Simulation summary

Calculations on gaseous WCl5(NH2)⁺ (doublet, cation of: amidopentachlorotungsten) with ωB97X-D3(BJ) yield a Hirshfeld charge on the W atom of 0.61 e, a least positive Hirshfeld charge on one Cl atom of -0.01 e, a most positive Hirshfeld charge on one Cl atom of 0.09 e, a Hirshfeld charge on the amido ligand of 0.31 e, a Hirshfeld spin population on the W atom of 0.00 and a lowest Hirshfeld spin population on one Cl atom of -0.01.

Calculations on a two-atom system of uncharged Te and Cs in free space (lowest electronic state found, spin-unrestricted) with scalar-relativistic Hartree-Fock (remark: unlike r2SCAN's) yield a net number of unpaired spins (0.6 Å apart) of 3.

Calculations on La substituting for Hf (LaHf) in orthorhombic HfO2 (hafnium(IV) oxide) in Pca2_1, no. 29 with DFT-HSE06 (remark: less sure for a partly filled d or f shell; the carriers may be the host's own; a charge may not be stable; the host's gap may be too narrow; not checked against measurements) yield a transition level above valence band (+1/0) of 0.43 eV and a transition level below conduction band (+1/0) of 5.64 eV.

Calculations on intergranular Ta in bcc Mo (Σ19 (116)[1-10] symmetric tilt boundary) (substituting for Mo, 3.27 solute atoms per nm²) with r²SCAN + Landauer transport (remark: this method missed its lab check on pure metals' clean boundaries; may not be converged) yield a specific resistance added to the clean boundary's of -0.127 fΩ m², a specific resistance of 0.724 fΩ m², a mean electron reflection probability of 47.3 % and a Landauer conductance per area of 0.6533 ×10¹⁵ S/m².

With r²SCAN+rVV10, we obtain for polar o-ZrO2 with 6.25% of the cations replaced by Sc and 1.56% of the O sites left vacant as compensation ((111) film at -1% biaxial strain, one quasi-random Zr30Sc2O63 cell, uniform polarization reversal with oxygen crossing the cation planes, through Pbcm) a mean travel of the anions relative to the cations of 0.695 Å and an effective charge of an anion over its travel of -2.01 e.

With ωB97M-V/SMD//B3LYP-D4, we obtain for the third transition state in the aqueous cleavage of the Al-O bond of Al(OH)2(H2O)-OSi(OH)3 (a cluster model of a silicate of Al) by oxalic acid (3 further explicit waters, etchant at 1 mol/L, a path on which the metal first binds the new group; at this point: H transfer) a Al-O Wiberg bond order (bond to the leaving group) of 0.40, an intrinsic atomic orbital charge on the central Al of 1.44 e and an intrinsic atomic orbital charge on the leaving O of -0.97 e.

Calculations on an O atom (neighbours Zn at 1.94 Å (which has 5 O), Zn at 2.01 Å (4 O), In at 2.13 Å (5 O), Zn at 2.14 Å (4 O); 2.44 Å from the defect) at interstitial H (charge -1; as H on metal; nearest metals Zn at 1.6 Å, Zn at 1.7 Å, Ga at 2.7 Å, In at 2.9 Å and In at 3.3 Å) in a-InGaZnO4 model prepared by cooling at 3 K/ps with DFT-r2SCAN (remark: such values missed their lab check; a learned potential made the glass; usually not the lowest form at this charge; the sign means little, as η is near 1) yield a quadrupole coupling C_Q of ¹⁷O of -3.02 MHz and a field-gradient asymmetry η of 0.89.

With r²SCAN ΔSCF on r²SCAN+rVV10 geometries, we obtain for a surface N atom (bonded to 5 Ti, and to Ru of the adsorbate; 0.1 Å below the adsorbate-free surface's top heavy atom) beside intact adsorbed RuO4 on bare, unpassivated (100) TiN (coverage 0.86 per nm²) (remark: its lab check passed, but had no case like this; partly dissociated, with a bond stretched by over 18%) a core-level N 1s binding energy (from the Fermi level, calibrated to one measured line) of 397.43 eV, a core-level N 1s binding-energy shift (relative to the substrate's own line) of 0.21 eV, an initial-state part of the N 1s shift (relative to the substrate's own line) of 0.26 eV and a final-state (screening) part of the N 1s shift (relative to the substrate's own line) of -0.05 eV.

With HSE06 on r²SCAN geometries, we obtain for an O atom (bonded to 2 In and 2 Zn; 3.03 Å from the defect) at an O vacancy holding one H (charge +1; as H on metal; the missing O was bonded to 3 In and 1 Zn; nearest metals Zn at 1.8 Å, In at 2.2 Å, In at 2.3 Å, In at 2.5 Å and In at 3.6 Å) in a-InGaZnO (In:Ga:Zn = 5:1:3) (remark: such values missed their lab check; a learned potential made the glass; the sign means little, as η is near 1) a quadrupole coupling C_Q of ¹⁷O of -2.35 MHz.

With LAK on r²SCAN geometries, we obtain for a Ga atom (bonded to 4 O; 3.76 Å from the defect) at interstitial H (charge -1; as H on metal; nearest metals Ga at 1.7 Å, Ga at 2.0 Å, Ga at 2.5 Å, Zn at 2.9 Å and Ga at 3.1 Å) in amorphous Ga-Zn mixed oxide with a molar Ga-to-Zn ratio of 5:1 (remark: such values missed their lab check; a learned potential made the glass; usually not the lowest form at this charge) a quadrupole coupling C_Q of ⁷¹Ga of -14.6 MHz.

With ωB97X-D3(BJ), we obtain for gaseous SnMe3(NCO)⁺ (doublet, cation of: (isocyanato)trimethyltin) a largest C-Sn-N angle of 113 degrees.

Calculations on the reaction HF(g) → HF(surface, split or whole) on fluorinated monoclinic ZrO2(001), with 7.5 bridging F per nm², after adsorbing 7.5 HF per nm² (1.07 nm² cell) with HSE06//r²SCAN+rVV10 (remark: not checked against measurements; a rebuilt layer, which a real surface needn't reach) yield a mean reaction energy (from zero up to this coverage) of -1.12 eV and a mean reaction energy (from 5.6 per nm² up to this coverage) of -0.95 eV.

With DLPNO-CCSD(T)/CBS//B3LYP-D4 plus ωB97M-V/SMD solvation, we obtain for the aqueous cleavage of the Si-N bond of Si(NH2)2-NH in the ring Si(NH2)2NH(SiH2NH) (a cluster model of silicon nitride) by F⁻ (3 further explicit waters, etchant at 1 mol/L, associative path) (remark: this method missed its lab check; in ωB97M-V/SMD it lies below a neighboring minimum, so is no barrier from that side) a Gibbs energy of the third transition state relative to the separated reactants (Si-N breaks and H transfer, 25 °C) of 24.1 kJ/mol.

With transition-state theory on HSE06-D3(BJ)//r²SCAN+rVV10, we obtain for the reaction [C5HF6O2]* + MoO2Cl2 → Cl* + [C5HF6O2]MoO2Cl at a full inhibitor layer of hexafluoroacetylacetone (enol) (bound by Hhfac + NH2* → C5HO2F6* + NH3; 1.7 per nm²), less one molecule per cell, on amorphous Si3N4 surface with 4.3 NH2 nm⁻² and 4.3 NH nm⁻² (1.16 nm² cell, gas at 10 Pa) (remark: not checked against measurements; its edge-sharing tetrahedra may be unusually reactive; one patch of a glass that a learned potential made; the slab has a lower form; with estimated vibrations) a log10 of the rate constant of the reaction from the adsorbed state in s⁻¹ (400 °C) of -7.3.

With DD-RSH-CAM, we obtain for W at an interstitial site (W_i) in orthorhombic GeAsSe in Pnna, no. 52 (remark: this charge state isn't settled) a distance from the W atom to its nearest neighbour, Se (charge +4) of 2.42 Å, a distance from the W atom to its nearest neighbour, As (charge +2) of 2.36 Å, a distance from the W atom to its nearest neighbour, As (charge +1) of 2.38 Å, a distance from the W atom to its nearest neighbour, Ge (charge 0) of 2.47 Å, a distance from the W atom to its nearest neighbour, Se (charge -1) of 2.24 Å and a distance from the W atom to its nearest neighbour, Se (charge -2) of 2.26 Å.

Calculations on the aqueous cleavage of the Si-N bond of Si(OH)3-NHSiH3 (a cluster model of silicon nitride) by acid hydrolysis with H3O⁺ (3 further explicit waters, etchant at 1 mol/L, associative path) with ωB97M-V/SMD//B3LYP-D4 (remark: this method missed its lab check; in ωB97M-V/SMD it lies below a neighboring minimum, so is no barrier from that side) yield a Gibbs energy of the second transition state relative to the separated reactants (H transfer, 25 °C) of 29.9 kJ/mol.